Calculated properties

monoclinic ordered MoSe0.25S0.5Te1.25 in No. 8
functional: rev-vdW-DF2
mixing energy relative to Mo4S3Te5 and Mo4Se3Te5 in the Cm structure: -4.509 meV per atom
hole effective mass (harmonic mean over directions): 1.624 m_e